We ran MACE-MPA-0 (machine-learned potential) on monoclinic TiZrPb2O6 (space group Pm) (remark: doubtful: it relaxed to a cell whose proportions differ from the given one's by over 8%) and found that its formation enthalpy is -2.51 eV per atom.
We ran SevenNet-0 (machine-learned potential) on Co2PdNi2 (space group C2/m) and found that its formation enthalpy is 0.07 eV per atom.